Calculated properties

Formula  System  Theory  Remark  Mean effective coordination number of Sc  Mean bond length of Sc [Å]  Mean Bader charge of Sc [e]  Shortest distance from Sc to Sc [Å]  Shortest distance from Sc to O vacancy [Å]  Mean change in the bond vectors far from the dopants [Å]
6-cation-layer rutile (P42/mnm) GeO2(110) slab in vacuum  2×1 cell, bare, doped with 2 Sc for Ge and 1 O vacancy per 36 Å² cell, dopants in the middle layers  r2SCAN+rVV10  not checked against measurements  5.8  2.050  2.13  4.23  3.40  0.03
slab model of the monoclinic ZrO2 (-111) surface (P21/c, free-standing, 6 cation layers)  bare, doped with 2 Sc for Zr and 1 O vacancy per 44 Å² cell, dopants in the second cation layer  r2SCAN+rVV10  not checked against measurements; includes a move of the O vacancy to the surface  6.55  2.175  2.12  3.40  4.72  0.06